Calculated properties

Within r²SCAN, monoclinic InMo2O7F (#13) is found to have a band gap pressure coefficient of -3.1 meV/GPa, a calculated band-gap deformation potential dE_g/d ln V of 0.32 eV and a bulk modulus of 102 GPa.
orthorhombic Ba2Zn5Ge (#63) was studied in r²SCAN, where its ω_p equals 2.36 eV, its Fermi-surface rms average of v_F equals 3.01 ×10⁵ m/s, its ρ_0 × λ equals 30.6 ×10⁻¹⁶ Ω m², its lowest plasma frequency ω_p equals 2.00 eV, its max. plasma freq. equals 2.91 eV and its ρλ product along the best axis equals 21.1 ×10⁻¹⁶ Ω m².